DFT results

With r2SCAN+rVV10, we obtain for the band of the antisymmetric Ge-H stretch of GeH3 bonded to Si (one mode per cell) at the reacting site after the step GeH4(g) → GeH3* + H* (at the two atoms of one dimer (bare Si and bare Si)) on clean Si0.75Ge0.25(001)-2×1 (in-plane cell area of 2.4 nm²) (remark: the product may have lower forms) a d_avg of the bonds involved in the stretching mode of 1.529 Å and a Cartesian IFC between the bonded atoms in the bond direction of 15.8 eV/Å². With DFT-PBEsol, we obtain for the band of the antisymmetric N-H stretch of NH2 bonded to Si (2 modes per cell) at the reacting site after the step N-H* + Hf(NEtMe)4 → N-Hf(NEtMe)3* + HNEtMe on β-Si3N4(0001) (NH2: 6.0 nm⁻², NH: 6.0 nm⁻²) (in-plane cell area of 1.5 nm²) (remark: the product may have lower forms) a d_avg of the bonds involved in the stretching mode of 1.023 Å. Calculations on the band of the C-C stretch of CH bonded to two C (mixed with the bend of CH bonded to two C; the highest in wavenumber of 3 such; 2 modes per cell) at the reacting site after the step OH* + aniline → NHPh* + H2O on OH-covered monoclinic HfO2(-111) (2.3 terminal OH nm⁻², 2.3 bridging OH nm⁻²) (in-plane cell area of 1.3 nm²) with r2SCAN+rVV10 (remark: the product may have lower forms) yield a d_avg of the bonds involved in the stretching mode of 1.395 Å, a Cartesian IFC between the bonded atoms in the bond direction of 31.5 eV/Å² and a share of the assigned vibration in the band of 60 %. With DFT-PBEsol, we obtain for the band of the S-H stretch of SH2 bonded to Zn (the 5th highest in wavenumber of 6 such; one mode per cell) on (110) face of zinc-blende ZnS covered with one H2S per outermost zinc atom, with one in three molecules dissociated into SH and H (in-plane cell area of 1.2 nm²) a d_avg of the bonds involved in the stretching mode of 1.402 Å. Calculations on the band of the Si-H stretch of SiH bonded to three Ge (one mode per cell) at the reacting site after the step Si-H* + Hf(NMe2)4 → Si-Hf(NMe2)3* + HNMe2 on Si0.5Ge0.5(100)-(2×1), with one H on each dimer atom (1.2 nm² cell) with rev-vdW-DF2 (remark: one random arrangement of the alloy; the product may have lower forms) yield a d_avg of the bonds involved in the stretching mode of 1.511 Å. With rev-vdW-DF2, we obtain for the band of the antisymmetric Si-H stretch of SiH3 bonded to Si (2 modes per cell) at the reacting site before the step Si2H5* → SiH* + SiH4(g) (at two bonded surface atoms (Si-Si2H5 and Si-H)) on otherwise H-terminated Si(110) (in-plane cell area of 1.3 nm²) a d_avg of the bonds involved in the stretching mode of 1.496 Å. With DFT-PBEsol, we obtain for the band of the O-H stretch of hydrogen-bonded OH bonded to Si (one mode per cell) at the reacting site after the step O-H* + SiPh(OMe)3 → O-SiPh(OMe)2* + MeOH on a-SiO2 (4.1 OH/nm²) (in-plane cell area of 1.5 nm²) (remark: one small patch, and a learned potential made the glass; the product may have lower forms) a d_avg of the bonds involved in the stretching mode of 0.994 Å. With rev-vdW-DF2, we obtain for the band of the O-H stretch of weakly hydrogen-bonded OH bonded to Ga (5 modes per cell) on GaN(0001) covered by 3/4 ML OH + 1/4 ML H2O at Ga atop sites (in-plane cell area of 1.0 nm²) (remark: the slab has an unscreened polarization field) a d_avg of the bonds involved in the stretching mode of 0.981 Å.